Computed values

DD-PBE0 on HSE06 geometries run on cubic C (space group #227), substitutional Sc dopant (Sc_C), charge 0, spin 1/2, about Cs symmetry, nucleus: C with 4 C at 1.46 to 1.56 Å, 1.46 Å from the atom with the most spin, mean of 2 alike finished: isotropic HFCC for ¹³C = -6.30 MHz, dipolar part of the ¹³C hyperfine interaction, (A∥ − A_iso)/2 = 0.98 MHz, local spin population from Voronoi analysis = -0.001 electrons
HSE06 run on 3C-SiC (space group F-43m), W on Si's site, 3C polytype, charge 0, spin 1, about Td symmetry, nucleus: C with 4 Si at 1.88 to 1.89 Å, 4.78 Å from the atom with the most spin, mean of 12 alike finished: isotropic HFCC for ¹³C = 2.61 MHz, dipolar part of the ¹³C hyperfine interaction, (A∥ − A_iso)/2 = 0.27 MHz, local spin population from Voronoi analysis = 0.004 electrons, atomic s spin population ρs (PAW sphere) = 0.001 electrons, atomic p spin population ρp (PAW sphere) = 0.001 electrons